First-principles data

Sc₅GeS₅ [No. 12], (0 1 0) surface plane, 7.8 Å thick film by r²SCAN+D3(BJ)-ATM → density of states within about 0.2 eV of the Fermi energy 0.310 states/eV per atom
TaH₂ [No. 225], (1 1 1) surface plane, 5.2 Å thick film by DFT-r2SCAN → density of states within about 0.2 eV of the Fermi energy 0.528 states/eV per atom
Ag₃Au₈, (100)-cut slab, parent-cubic {510} orientation, with a thickness of about 13 Å by TM → density of states within about 0.2 eV of the Fermi energy 0.273 states/eV per atom
Ti3Ir2CuGaAl2 [Amm2], (010) surface, 18.6 Å film by r²SCAN+SOC → density of states within about 0.2 eV of the Fermi energy 0.522 states/eV per atom
VTiO₄ [No. 51], (1 0 0) surface plane, 5.7 Å thick film by DFT-r2SCAN → density of states within about 0.2 eV of the Fermi energy 0.188 states/eV per atom, spin polarisation in the vicinity of the Fermi level 96.90 %
RhRu₅ [No. 187], (112̄0) surface plane, 8.1 Å thick film by DFT-HSE06 → density of states within about 0.2 eV of the Fermi energy 0.931 states/eV per atom
D022 Ni₃W, (1 0 0) surface plane, 8.9 Å thick film by DFT-PBEsol → density of states within about 0.2 eV of the Fermi energy 0.837 states/eV per atom
MoW₂Ta, (010)-cut slab, slab thickness of about 11 Å, indexed in the ordered cell, Mo atoms nearest the surface replaced with Nb by DFT-HSE06 → density of states within about 0.2 eV of the Fermi energy 0.492 states/eV per atom
Hf₃S₃Se₂Te [No. 8], 2D sheet, 2 layers thick by rev-vdW-DF2 → density of states within about 0.2 eV of the Fermi energy 0.134 states/eV per atom
GaMo₂C [No. 160], (112̄0) surface plane, 9.0 Å thick film by HSE12 → density of states within about 0.2 eV of the Fermi energy 0.406 states/eV per atom
TiCo3, (0001) film, about 8 Å thick by WC → density of states within about 0.2 eV of the Fermi energy 1.140 states/eV per atom, spin polarisation in the vicinity of the Fermi level -44.80 %, maximum atom-resolved spin moment 1.323 μB
LaCa₄Se₅ [No. 139], (1 1 0) surface plane, 8.9 Å thick film by DFT-HSE06 → density of states within about 0.2 eV of the Fermi energy 0.144 states/eV per atom
PdPtMg₄Ge₂ [No. 187] by DFT (LDA) → density of states within about 0.2 eV of the Fermi energy 0.246 states/eV per atom
Al₃Ru₄W [No. 139], (1 0 0) surface plane, 8.5 Å thick film by DFT-HSE06 → density of states within about 0.2 eV of the Fermi energy 0.390 states/eV per atom
Co2ZnSn4 [R-3m], (10-11) surface, 3.6 Å film by DFT-HSE06 (remark: doubtful) → density of states within about 0.2 eV of the Fermi energy 0.443 states/eV per atom
TaZrHfS₆ [No. 149], 2D sheet, 2 layers thick by TM → density of states within about 0.2 eV of the Fermi energy 0.416 states/eV per atom
Ti2In5 [P4/mbm], (100) surface, 14.9 Å film by HSEsol → density of states within about 0.2 eV of the Fermi energy 0.607 states/eV per atom
MoPt2SiGe2 [Pmc21], (110) surface, 9.9 Å film by r²SCAN+rVV10+SOC → density of states within about 0.2 eV of the Fermi energy 0.404 states/eV per atom
SrPtZn [P63/mmc] by DFT-HSE06 → density of states within about 0.2 eV of the Fermi energy 0.311 states/eV per atom
Al₃Rh₂Ti [No. 123], (1 1 0) surface plane, 8.3 Å thick film by SOGGA → density of states within about 0.2 eV of the Fermi energy 0.669 states/eV per atom
CdLi₂Sb [No. 225], (1 1 0) surface plane, 4.7 Å thick film by DFT (LDA) → density of states within about 0.2 eV of the Fermi energy 0.350 states/eV per atom
PtCs₄O₄, (010)-cut slab, roughly 13 angstroms thick, using the ordered phase's crystallographic axes by DFT-r2SCAN → density of states within about 0.2 eV of the Fermi energy 1.145 states/eV per atom
Sc3Ir2Sn [P4/mmm], (110) surface, 8.8 Å film by DFT-PBEsol → density of states within about 0.2 eV of the Fermi energy 0.630 states/eV per atom
Mn4FePtNi4 [P4/m], (110) surface, 18.8 Å film by WC → density of states within about 0.2 eV of the Fermi energy 0.728 states/eV per atom, spin polarisation in the vicinity of the Fermi level -42.28 %, maximum atom-resolved spin moment 4.213 μB
Ti₂Zr₃Mg [No. 123] by rMS-RPBEl → density of states within about 0.2 eV of the Fermi energy 1.075 states/eV per atom
Sc₅SbTe₄ [No. 87] by vdW-DF-cx → density of states within about 0.2 eV of the Fermi energy 0.694 states/eV per atom
ordered TiNiGe₀.₅Si₀.₅ [No. 26], (1 1 0) surface plane, 9.7 Å thick film by DFT (LDA) → density of states within about 0.2 eV of the Fermi energy 0.879 states/eV per atom
Cu₂NiCo [No. 160] by SOGGA → density of states within about 0.2 eV of the Fermi energy 0.915 states/eV per atom, average electron speed at the Fermi level 3.256 10⁵ m/s, spin polarisation in the vicinity of the Fermi level -62.88 %, maximum atom-resolved spin moment 1.627 μB
rhombohedral EuOF, (0001) surface plane, 12.8 Å thick film by WC → density of states within about 0.2 eV of the Fermi energy 1.785 states/eV per atom, spin polarisation in the vicinity of the Fermi level 100 %, maximum atom-resolved spin moment 6.137 μB
CuRh₂Mo [No. 139], (1 0 0) surface plane, 3.8 Å thick film by DFT-r2SCAN → density of states within about 0.2 eV of the Fermi energy 1.366 states/eV per atom
Zn₃Ta [No. 194], (0001) surface plane, 11.1 Å thick film by optB86b-vdW → density of states within about 0.2 eV of the Fermi energy 0.653 states/eV per atom
Fe4CoSi [P4/mmm], (110) surface, 7.9 Å film by N12 → density of states within about 0.2 eV of the Fermi energy 0.900 states/eV per atom, spin polarisation in the vicinity of the Fermi level -54.10 %, maximum atom-resolved spin moment 2.664 μB